Compound	Case	Functional	Remark	Result
perovskite-type SrTiO3 in which calcium replaces 4 of the strontium atoms in 8 formula units	one quasi-random cell, (111) film at -2% biaxial strain, space group P1	r2SCAN+rVV10	not checked against measurements; the perovskite cell's tilts and polarity may come from its cation order	strain energy relative to the unstrained cell 49.9 meV per formula unit
zinc-blende indium phosphide	As-vacancy pair (AsP–VP), in the lowest form on its migration path	DFT-PBEsol	a rival form or path lies close; the same calculation in r2SCAN missed its lab check	Ω_rel for q = -1 with EF at the valence-band maximum -22.4 Å3; trace of the relaxation volume tensor for q = -1, EF at the CBM -35.3 Å3
bare Al(111)	ordered monolayer of the carboxylic acid C13H26O2 (R-COOH → RCOO* + ½ H2, R = dodecyl), 3.63 molecules per nm², 1 per cell	rev-vdW-DF2	this kind of calculation missed its lab check	SAM thickness (uncoated surface's top atom to molecules' top atom, H atoms excluded) 12.4 angstrom
formation of CH3CHOH* and H* from CH3CH2OH* on the Ir(111) slab with Cp preadsorbed at a surface density of 1.9 nm⁻²	1.61 nm² cell	optB88-vdW//rev-vdW-DF2	the same calculation in rev-vdW-DF2 missed its lab check on clean surfaces' barriers; the layer has a lower arrangement that the search missed	forward activation barrier from the adsorbed reactant 0.79 eV; reverse Ea relative to isolated adsorbed products 0.96 eV